Calculated properties

NaTl2TiF6 (#139); r2SCAN+U; CBM effective mass 0.46 m₀
C14 Mo2Co3Si; r²SCAN; per-atom electron population of the occupied Mo(4d) states 5.3; molybdenum 4d band centre (filled states only, Fermi level at zero) -2.72 eV; per-atom electron population of the occupied Co(3d) states 7.8; cobalt 3d band centre (filled states only, Fermi level at zero) -2.32 eV; per-atom electron population of the occupied Si(3p) states 3.0; silicon 3p band centre (filled states only, Fermi level at zero) -4.62 eV
Ta2WAu (#65); r²SCAN; unscreened free-carrier plasma energy ħω_p 5.48 eV; smallest principal value of unscreened ħω_p 3.95 eV; first (lowest) plasmon energy 15.58 eV; localised surface plasmon Q factor (−ε1/ε2) for 633 nm light 0.09; opaque-surface solar absorptance α_sol 37 %; T_lum (film thickness 10 nm) 19 %
AcBiOSe2 (#129); HSE06; computed smallest direct gap 1.03 eV; computed band gap with SOC 0.48 eV; computed direct gap Eg,dir with spin-orbit coupling included 0.48 eV
CuAuTe (#12); r2SCAN+rVV10; 450 nm reflectance 46 %; 550 nm reflectance 45 %; 633 nm reflectance 44 %; 650 nm reflectance 44 %
Al2S2ICl (Cm); r2SCAN+rVV10; enthalpy of formation -1.2 eV per atom
PbAuO2 (#2); r2SCAN with spin–orbit coupling; spin splitting of the valence band 0.00 meV; valence-band spin-splitting coefficient α 0.00 eV Å; conduction-band spin splitting 0.00 meV; conduction-band spin-splitting constant α 0.00 eV Å
TiMnPd2 (I4/mmm); r²SCAN; volume-normalized absorption cross section of a small nanosphere in water (400–700 nm) 12 μm²/μm³; volume-normalized absorption cross section of a small nanosphere in water (700–1350 nm) 4.8 μm²/μm³
Rb4AsH (#15); r2SCAN+rVV10; cell volume per atom 42 Å3/atom
ScNiPtIn (#216); r²SCAN; net magnetic moment μ 0.0 μB/atom
ScCo2Ga3 (Cmcm); r²SCAN; volume dependence of the magnetic moment, ∂ln m/∂ln V 9.31; hydrostatic bulk modulus 114 GPa
K3MnO4 (#121); r2SCAN+U (remark: elastically unstable); mass per unit volume 2.68 g/cm3 [measured: K3MnO4 (phase not stated): density 2.78 g/cm³]
Sr2Ca6RhAg (Fm-3m); r²SCAN; volume dependence of the magnetic moment, ∂ln m/∂ln V 0.23; hydrostatic bulk modulus 23.1 GPa
LaNb6Sn6 (#71); r²SCAN; real part of the dielectric function at 633 nm 1.9; imaginary part of the dielectric constant at a wavelength of 633 nm 19
ScRu (#74); r²SCAN; Ru quadrupolar coupling constant CQ (absolute value) 37.1 MHz; highest nuclear quadrupole resonance frequency of ruthenium 10.9 MHz
B2F4 (#14); HSE06; computed E_gap 6.5 eV
CaSc2Po4 (#10); r2SCAN+rVV10; energy above the convex hull 26 meV atom⁻¹; E_coh 4.15 eV per atom; mass per unit volume 6.86 g/cm3; DFT+SOC formation energy -1.125 eV per atom
Mg3Ni7As4 (C2/m); r²SCAN; interband imaginary permittivity ε″ at 3 eV 12; interband imaginary permittivity ε″ at 5 eV 7.1
LaPtAu11 (#12); r²SCAN; real part of the dielectric function at 633 nm -6.8; imaginary part of the dielectric constant at a wavelength of 633 nm 18
CaMnGe2O6 (C2/c); HSE06; computed smallest direct gap 3.19 eV
Np2BrF6 (#12); r²SCAN; saturation magnetization 0.56 T
Cs2Bi2Al2O7 (#164); r²SCAN; Bi quadrupolar coupling constant CQ (absolute value) 515 MHz; highest nuclear quadrupole resonance frequency of bismuth 85.8 MHz; electric field gradient Vzz at Al -0.34 ×10²¹ V/m²; electric field gradient asymmetry η at the aluminum nucleus 0.00; Al quadrupolar coupling constant CQ (absolute value) 1.22 MHz; highest nuclear quadrupole resonance frequency of aluminum 0.365 MHz
Ti5Ir4In (#123); r²SCAN; per-atom electron population of the occupied Ti(3d) states 2.8; titanium 3d band centre (filled states only, Fermi level at zero) -2.55 eV; per-atom electron population of the occupied Ir(5d) states 7.9; iridium 5d band centre (filled states only, Fermi level at zero) -3.65 eV; per-atom electron population of the occupied In(5s) states 1.1; indium 5s band centre (filled states only, Fermi level at zero) -6.34 eV
CaFe2F10 (#7); r2SCAN+U; enthalpy of formation -2.6 eV per atom
LaNiAgP2 (P4/nmm); r²SCAN; cell volume per atom 18 Å3/atom
Ca2LaAg3 (#123); r²SCAN; unscreened free-carrier plasma energy ħω_p 4.52 eV; smallest principal value of unscreened ħω_p 3.90 eV; first (lowest) plasmon energy 10.26 eV; localised surface plasmon Q factor (−ε1/ε2) for 633 nm light 0.61; opaque-surface solar absorptance α_sol 34 %; T_lum (film thickness 10 nm) 43 %
Sr7Ru6O21 (#146); r²SCAN; per-atom electron population of the occupied Ru(4d) states 5.7; ruthenium 4d band centre (filled states only, Fermi level at zero) -4.74 eV; per-atom electron population of the occupied O(2p) states 5.0; oxygen 2p band centre (filled states only, Fermi level at zero) -3.99 eV
Tl2ThTe3 (#12); r2SCAN+rVV10; mean Bader effective charge QB of Tl 0.47 e; mean Bader effective charge QB of Th 2.02 e; mean Bader effective charge QB of Te -0.99 e
Ba2ErPuO6 (#12); r²SCAN; energy separation to the next valence band of the same spin 0.00 eV
LiCa2InO4 (P2/m); r2SCAN shifted to the HSE06 gap; 589 nm refractive index along an indicatrix axis inclined at 45° to a 1.90; n (E ∥ b, λ = 589 nm) 1.92; index of refraction at 589 nm for light polarized 27° from the c-axis 1.94
NiAsP (Pmn21); r²SCAN; per-atom electron population of the occupied Ni(3d) states 8.7; nickel 3d band centre (filled states only, Fermi level at zero) -3.20 eV; per-atom electron population of the occupied As(4s) states 1.7; arsenic 4s band centre (filled states only, Fermi level at zero) -11.42 eV; per-atom electron population of the occupied As(4p) states 3.4; arsenic 4p band centre (filled states only, Fermi level at zero) -4.08 eV
Ba2Ir3CuSn4 (#115); r²SCAN; CIELAB lightness L* 79; redness (a*) -4; CIELAB b* 12; chroma C* 12